Simulation summary

NbPt (space group Pmma) was studied in mBEEF, where its electronic density of states near the Fermi level (within about 0.2 eV) equals 0.841 states/eV per atom and its average v_F equals 4.096 10⁵ m/s.
HfPo (space group P6_3/mmc, hexagonal) was studied in PBEsol, where its electronic density of states near the Fermi level (within about 0.2 eV) equals 0.318 states/eV per atom, its Voigt–Reuss–Hill shear modulus equals 59.72 GPa, its isotropic Young's modulus in the Voigt–Reuss–Hill (VRH) scheme equals 148.3 GPa, its elastic stiffness coefficient c11 equals 144.0 GPa, its elastic stiffness coefficient c12 equals 56.92 GPa and its elastic stiffness coefficient c13 equals 73.61 GPa.
NbW2S6 (space group Cm) was studied in BEEF-vdW, where its electronic density of states near the Fermi level (within about 0.2 eV) equals 0.333 states/eV per atom.
Within r2SCAN, Sc4ZrFe5 (space group P4/mmm, tetragonal) (P = 6 GPa) (remark: doubtful: the run may have ended in a false, metastable or unconverged electronic or spin state) is found to have an electronic density of states near the Fermi level (within about 0.2 eV) of 0.752 states/eV per atom, a spin polarization around the Fermi energy of -48.53 % and a max. atomic spin moment m_s of 2.316 μB.
Within LDA, TaRuCoGa (space group F-43m, cubic) ((111) plane strained biaxially by -1%) is found to have an electronic density of states near the Fermi level (within about 0.2 eV) of 0.730 states/eV per atom, an average v_F of 2.515 10⁵ m/s, a spin polarization around the Fermi energy of 19.80 %, a max. atomic spin moment m_s of 0.513 μB, an E_MCA (positive: easy axis, negative: easy plane) of -0.002 meV/atom and a MAE density (easy axis if positive) of -0.028 MJ/m³.
Within PBEsol, ZrNb3CrN5 (space group Imm2, orthorhombic) is found to have an electronic density of states near the Fermi level (within about 0.2 eV) of 0.418 states/eV per atom, a spin polarization around the Fermi energy of -2.47 % and a max. atomic spin moment m_s of 2.025 μB.
Within WC, CoIr3 (space group Pm-3m, cubic) (under biaxial strain of +2.4% in the (001) plane, other dimensions fixed) is found to have an electronic density of states near the Fermi level (within about 0.2 eV) of 1.554 states/eV per atom and an average v_F of 3.747 10⁵ m/s.
Within PBEsol, Ti2Fe2Ir2SnAl (space group P-4m2, tetragonal) (uniaxially strained by -3% along [110], zero transverse strain) is found to have an electronic density of states near the Fermi level (within about 0.2 eV) of 0.355 states/eV per atom, a spin polarization around the Fermi energy of 66.43 %, a max. atomic spin moment m_s of 0.567 μB, an E_strained − E_unstrained of 13.92 meV/atom and a uniaxial stress (tension positive) of -11.47 GPa.
Within EV93, Fe8Ag (space group I4/mmm, tetragonal) ((001) plane strained biaxially by -3.6%) is found to have an electronic density of states near the Fermi level (within about 0.2 eV) of 0.698 states/eV per atom, a spin polarization around the Fermi energy of -46.50 % and a max. atomic spin moment m_s of 2.558 μB.
Within LAK, Pt2Al3 (space group P6_3/mmc, hexagonal) (P = 6 GPa) is found to have an electronic density of states near the Fermi level (within about 0.2 eV) of 0.377 states/eV per atom.
Ru2BiO6 (space group P-31m, trigonal) ((0001) plane strained biaxially by +3%) was studied in LDA (remark: doubtful: the average over energy may be far from the value at the Fermi level itself, and can even change the other way), where its electronic density of states near the Fermi level (within about 0.2 eV) equals 0.751 states/eV per atom.
Within r2SCAN, CaFe3O4 (space group Pm-3m, cubic) (up-up-down spin configuration) is found to have an electronic density of states near the Fermi level (within about 0.2 eV) of 0.392 states/eV per atom, a spin polarization around the Fermi energy of -68.30 %, a max. atomic spin moment m_s of 3.492 μB and an energy relative to the FM-initialized state of 70.31 meV per Fe atom.
MgCu2-type ScNi2 was studied in AM05, where its electronic density of states near the Fermi level (within about 0.2 eV) equals 0.707 states/eV per atom.
Within r2SCAN, TiCu2Zn (space group P4/mmm, tetragonal) is found to have an electronic density of states near the Fermi level (within about 0.2 eV) of 0.811 states/eV per atom and an average v_F of 4.238 10⁵ m/s.
Within SCAN, Sc3Sn (space group Pm-3m, cubic) (constrained to the Ti3Sn lattice) is found to have an electronic density of states near the Fermi level (within about 0.2 eV) of 1.473 states/eV per atom and an average v_F of 2.255 10⁵ m/s.
Within r2SCAN, NiAg (space group Pmma) is found to have an electronic density of states near the Fermi level (within about 0.2 eV) of 0.963 states/eV per atom, an average v_F of 3.109 10⁵ m/s, a spin polarization around the Fermi energy of -65.80 % and a max. atomic spin moment m_s of 0.594 μB.
Mg2Sc2Cu (space group I4/mmm) was studied in PBEsol, where its electronic density of states near the Fermi level (within about 0.2 eV) equals 0.849 states/eV per atom, its Voigt–Reuss–Hill shear modulus equals 31.63 GPa, its isotropic Young's modulus in the Voigt–Reuss–Hill (VRH) scheme equals 80.02 GPa, its elastic stiffness coefficient c11 equals 101.0 GPa, its elastic stiffness coefficient c12 equals 34.09 GPa and its elastic stiffness coefficient c13 equals 46.86 GPa.
Within HSE06, Ta5Rh (space group Cmmm, orthorhombic) (+2% uniaxial strain parallel to [100]) is found to have an electronic density of states near the Fermi level (within about 0.2 eV) of 0.554 states/eV per atom, an E_strained − E_unstrained of 3.702 meV/atom and a uniaxial stress (tension positive) of 2.940 GPa.
V3Se2Te4 (space group P3m1) was studied in HSE06+D3(BJ), where its electronic density of states near the Fermi level (within about 0.2 eV) equals 0.110 states/eV per atom, its spin polarization around the Fermi energy equals 20.54 % and its max. atomic spin moment m_s equals 1.476 μB.
In3Ag2Co2Sb3 (space group P3m1) was studied in HSE06, where its electronic density of states near the Fermi level (within about 0.2 eV) equals 0.371 states/eV per atom.
ordered MnS0.25Se0.5Te0.25 (space group Pmm2, orthorhombic) (P = 2 GPa) was studied in PBEsol, where its electronic density of states near the Fermi level (within about 0.2 eV) equals 0.697 states/eV per atom, its spin polarization around the Fermi energy equals -32.00 % and its max. atomic spin moment m_s equals 4.116 μB.
TiMnCoGa (space group F-43m, cubic) ((001) plane strained biaxially by -0.8%) was studied in mTASK, where its electronic density of states near the Fermi level (within about 0.2 eV) equals 0.403 states/eV per atom, its average v_F equals 3.384 10⁵ m/s, its spin polarization around the Fermi energy equals -4.00 % and its max. atomic spin moment m_s equals 3.892 μB.
Sc2MnNi3 (space group Cmmm, orthorhombic) (+1.6% uniaxial strain parallel to [001]) was studied in r2SCAN, where its electronic density of states near the Fermi level (within about 0.2 eV) equals 0.687 states/eV per atom, its spin polarization around the Fermi energy equals -26.29 % and its max. atomic spin moment m_s equals 3.763 μB.
ordered CaAl1.5Ga2.5 (space group Amm2, orthorhombic) ((010) plane strained biaxially by +1%) was studied in HSE06, where its electronic density of states near the Fermi level (within about 0.2 eV) equals 0.192 states/eV per atom.
ω-titanium (-0.5% uniaxial strain parallel to [0001]) was studied in PBEsol (remark: doubtful: the average over energy may be far from the value at the Fermi level itself, and can even change the other way), where its electronic density of states near the Fermi level (within about 0.2 eV) equals 0.999 states/eV per atom.
Within PBEsol, ordered SrMn2Si1.5Ge0.5 (space group Amm2, orthorhombic) is found to have an electronic density of states near the Fermi level (within about 0.2 eV) of 0.579 states/eV per atom, a spin polarization around the Fermi energy of -29.89 % and a max. atomic spin moment m_s of 2.007 μB.
Within r2SCAN, Y3Zn2Ga (space group P-3m1, trigonal) ((0001) plane strained biaxially by +0.8%) is found to have an electronic density of states near the Fermi level (within about 0.2 eV) of 0.733 states/eV per atom, an E_strained − E_unstrained of 1.421 meV/atom and a mean in-plane stress (negative in compression) of 1.249 GPa.
YZn2Ga6 (space group P6/mmm, hexagonal) (constrained to the YAl2Ga6 lattice) was studied in TM, where its electronic density of states near the Fermi level (within about 0.2 eV) equals 0.426 states/eV per atom.
Within AM05, Cu4PtAl5 (space group P4/mmm, tetragonal) is found to have an electronic density of states near the Fermi level (within about 0.2 eV) of 0.246 states/eV per atom.
Within PBEsol, TiTaAl (space group P63/mmc) is found to have an electronic density of states near the Fermi level (within about 0.2 eV) of 0.410 states/eV per atom, a Voigt–Reuss–Hill shear modulus of 90.91 GPa, an isotropic Young's modulus in the Voigt–Reuss–Hill (VRH) scheme of 228.6 GPa, an elastic stiffness coefficient c11 of 289.7 GPa, an elastic stiffness coefficient c12 of 106.4 GPa and an elastic stiffness coefficient c13 of 69.36 GPa.
YSc2Au3 (space group P4/mmm, tetragonal) was studied in PBEsol, where its electronic density of states near the Fermi level (within about 0.2 eV) equals 0.730 states/eV per atom.
ordered GaP0.8As0.2 (space group R-3m, rhombohedral) (constrained to the In5P4As lattice) was studied in HSE06 (remark: doubtful), where its electronic density of states near the Fermi level (within about 0.2 eV) equals 0.369 states/eV per atom.